Formula  Theory  Remark  Electron Schottky barrier [eV]  Hole Schottky barrier [eV]
NbSi2/BP(001)  r²SCAN with HSE06 band edges  this method failed a lab check: a barrier's change between two contacts on one III–V crystal; this method failed a lab check: a barrier's change between two nitrides or other such compounds on Si or Ge  1.21  0.74